DFT results

| compound | space group | case | theory | remark | result |
|---|---|---|---|---|---|
| FeSi (iron monosilicide) | No. 221 | - | rSCAN | - | average v_F 1.371 10⁵ m/s |
| Mn₂SnS₄ | No. 65 | - | AM05 | - | theoretical direct band gap 0.646 eV |
| Ba2PbF6 | Immm | - | MS0 | - | volume 19.0 Å³/atom |
| Pd₂PtAg | No. 123 | - | DFT-PBEsol | - | c13 165.4 GPa; c33 236.9 GPa; c44 79.96 GPa; Poisson's ratio from the Hill-averaged bulk and shear moduli 0.363; v_L (polycrystal) 4.381 km/s; transverse acoustic velocity v_T in polycrystalline form 2.032 km/s |
| In₆AlAs₆Sb | No. 160 | under an applied pressure of 2 GPa | DFT (r2SCAN) | without LO-TO splitting | highest Γ-point phonon frequency 366 cm-1 |
| Ba₄PoTe₃ | No. 221 | biaxially strained by +1.6% in the (001) plane | hybrid DFT (HSE06) | - | theoretical direct band gap 2.277 eV |
| Pt₄Te₄SSe₃ | No. 8 | - | rVV10 | - | density of states within about 0.4 eV of the Fermi energy 0.357 states/eV per atom; Hill shear modulus 27.99 GPa; Hill-averaged Young's modulus 71.38 GPa; Poisson's ratio from the Hill-averaged bulk and shear moduli 0.275; v_L (polycrystal) 3.166 km/s; transverse acoustic velocity v_T in polycrystalline form 1.764 km/s |
| Mg3ZnSeTe3 | R3m | - | PET-OMAD-S (machine-learned potential) | - | volume 30.1 Å³/atom |
| B2 PdCu | Pm-3m | - | DFT (LDA) | - | density of states within about 0.2 eV of the Fermi energy 0.993 states/eV per atom; average v_F 3.091 10⁵ m/s; free-carrier plasma energy averaged over all directions 6.137 eV; direction-averaged ρλ 8.412 10⁻¹⁶ Ω m² |
| Ca₂RuH₆ | No. 225 | - | DFT-PBEsol | - | formation energy -0.67 eV per atom |
| Cs2GeF2Cl4 | I4/mmm | at 3 GPa | hybrid DFT (HSE06) | - | theoretical direct band gap 4.169 eV |
| TiRh₄ | No. 139 | - | DFT (r2SCAN) | - | theoretical VBM–CBM gap 0.00 eV |